DFT results

According to r2SCAN+rVV10, the reaction N2H4(g) → N2H3* + H* (dissociative adsorption; N2H3 goes to the In adatom and H to the N rest atom) at an adatom and the nearest rest atom (bare In and bare N) on bare InN(000-1)-2×2 surface with In adatoms (1.30 nm² surface cell) has a transition-state interatomic distance of the N–In bond made in the reaction of 2.33 angstrom, a transition-state interatomic distance of the H–N bond made in the reaction of 1.41 angstrom, a R(N-H) in the transition-state geometry, bond broken of 1.25 angstrom and a lower bound on the imaginary frequency of the transition state of 1103 cm⁻¹.